Simulation summary

With r²SCAN, we obtain for Pb3In4O12 (No. 146) an incompressibility of 159 GPa. Calculations on MnAl (I41/amd) with r²SCAN yield a mean atomic volume of 13.9 Å^3/atom. Calculations on the (122) facet of Mg4Te3S (No. 25) with r²SCAN+rVV10 yield a surface energy σ of 0.50 J/m^2. With r²SCAN+rVV10, we obtain for InTaF8 (P-3c1) a ΔHf of -3.23 eV atom⁻¹. Calculations on KLaTc2O6 (No. 65) with HSE06 yield a net magnetic moment μ of 0.00 μB/atom. With HSE06, we obtain for AlGeSe (P-3m1) a theoretical direct gap Eg^dir of 1.42 eV and a theoretical SOC-corrected band gap of 1.04 eV. Calculations on In2AlO4 (No. 10) with r²SCAN yield a theoretical band gap of 0.00 eV. Calculations on MgScSbO5 (No. 2) with r²SCAN+rVV10 yield a mass density of 4.89 g/cm3, a formation energy ΔEcp relative to the most competing phases of 19 meV atom⁻¹ and a cohesive energy of 5.61 eV atom⁻¹. Calculations on Cu2HgSn2O4 (Pm) with r²SCAN+rVV10 yield a mass density of 8.63 g/cm3, a formation energy ΔEcp relative to the most competing phases of 60 meV atom⁻¹, a cohesive energy of 4.28 eV atom⁻¹ and a D(EF) of 0.09 per eV per atom. Calculations on TaFeAl2 (No. 160) with r²SCAN yield a mass density of 8.26 g/cm3, a formation energy ΔEcp relative to the most competing phases of 88 meV atom⁻¹, a cohesive energy of 5.20 eV atom⁻¹ and a D(EF) of 0.44 per eV per atom. With r²SCAN+rVV10, we obtain for Er2TiS5 (No. 15) (remark: 4f moments left out) a net magnetic moment μ of 0.00 μB/atom. Calculations on La3ScS6 (No. 58) (spin-restricted) with r²SCAN+rVV10 yield a ΔHf of -2.48 eV atom⁻¹. Calculations on VMoC2 (No. 166) with r²SCAN yield a shear modulus of 219 GPa and a Young's modulus of 536 GPa. With r²SCAN, we obtain for InGa2AlO6 (No. 11) a theoretical direct gap Eg^dir of 2.91 eV. With r²SCAN, we obtain for Sc2Be3C3 (No. 194) a ΔHf of -0.51 eV atom⁻¹. With r²SCAN+U, we obtain for Cu3WO5 (No. 39) a mass density of 6.31 g/cm3 and a formation energy ΔEcp relative to the most competing phases of 78 meV atom⁻¹. With r²SCAN, we obtain for FePd6Au (No. 123) a ΔHf of -0.12 eV atom⁻¹. With r²SCAN+U, we obtain for MgV2O3 (No. 139) a shear modulus of 110 GPa and a Young's modulus of 274 GPa. With PBEsol, we obtain for La20Mn8AgC12Sb7 (Fm-3m) (remark: the magnetic order is undecided) a net magnetic moment μ of 0.08 μB/atom. Calculations on Nb4Si3 (No. 15) with r²SCAN yield a mean atomic volume of 15.8 Å^3/atom. With PBEsol, we obtain for Y2CrCo3 (No. 166) a mean atomic volume of 14.7 Å^3/atom. With HSE06, we obtain for SrCa2In2N4 (No. 11) a mean atomic volume of 16.9 Å^3/atom. With r²SCAN, we obtain for ZnTa2O5 (P21/c) a ΔHf of -2.64 eV atom⁻¹. With r²SCAN+rVV10, we obtain for SrNbVO6 (No. 19) a ΔHf of -3.00 eV atom⁻¹.